{"formula": "the reaction CH3NC(CH3)NCH* + O* → CH3NC(CH3)NC* + OH* on Ru(0001)", "xc": "harmonic transition-state theory on optB88-vdW//rev-vdW-DF2", "remark": "the same calculation in rev-vdW-DF2 missed its lab check on barriers", "200 °C forward rate constant per site at unit coverages, log10(k/s⁻¹)": -4.3, "300 °C forward rate constant per site at unit coverages, log10(k/s⁻¹)": -1.2, "400 °C forward rate constant per site at unit coverages, log10(k/s⁻¹)": 1.0, "log10 of the reverse rate constant in s⁻¹ at 300 °C, per site at unit coverages": 4.0}
{"formula": "surface reaction CH2CHCH* + O* ⟶ CHCHCH* + OH* on the Mo(110) slab", "xc": "harmonic transition-state theory on RPBE//rev-vdW-DF2", "200 °C forward rate constant per site at unit coverages, log10(k/s⁻¹)": -0.9, "300 °C forward rate constant per site at unit coverages, log10(k/s⁻¹)": 1.6, "400 °C forward rate constant per site at unit coverages, log10(k/s⁻¹)": 3.3, "log10 of the reverse rate constant in s⁻¹ at 300 °C, per site at unit coverages": 7.5}